DFT results

When ordered PtGe0.125Si0.875 [Pm, no. 6] (-2.25% (010) biaxial strain) is calculated with rev-vdW-DF2, the density of states within about 0.4 eV of the Fermi level is 0.243 states/eV per atom.
We ran DFT (PBE) on manganese disulfide [Fd-3m, no. 227] (ferromagnetic configuration) and found that its density of states within about 0.4 eV of the Fermi level is 0.369 states/eV per atom, its spin polarisation near the Fermi level is -9.36 % and its largest spin moment on one atom is 2.698 μB. As measured, MnS2 (Pa-3) has an ordered moment of 5 μB (for Mn, 4.2 K).